Simulation summary

* Dy2PbPd2 in P4/mbm, No. 127, neutral vacancy on the Pd sublattice, Pd-rich chemical potentials: r²SCAN formation energy before geometry optimization 1.69 eV, change in total magnetic moment excluding 4f moments 0.0 μ_B
* rutile tin dioxide in P4_2/mnm, No. 136, Nb substitutional on Sn next to a vacancy on the Sn sublattice: r²SCAN (remark: the host may rearrange around Nb_Sn–v_Sn(0); Nb_Sn–v_Sn can rearrange into a lower defect) metastable acceptor ionization energy (0/-) 0.99 eV
* (0001)-oriented molybdenum sulfide selenide surface in P-3m1, No. 164, Se-terminated, with Mo beneath, from the bulk band edges: r²SCAN+rVV10 electron affinity χ 4.0 eV
* OS2Y2 in P2_1/c, No. 14, Y self-interstitial: HSE06 acceptor ionization energy (0/-) 3.45 eV, (0/-) defect level below the bottom of the conduction band 0.13 eV